Simulation summary

Within revTPSS, lead(II) carbonate (PbCO3) (Pmmn, #59) is found to have a mean electron mass of 1.44 electron masses.
TiAl2BaO6 (R32, #155) was studied in SCAN, where its mean electron mass equals 1.03 electron masses.
IrBiF6 (R-3, #148) was studied in MS-PBEl, where its mean electron mass equals 0.88 electron masses.
Within r²SCAN, Al5GaInP7 (R3m, #160) (biaxially strained by +2% in the (0001) plane, cell otherwise fixed) is found to have a mean electron mass of 0.35 electron masses.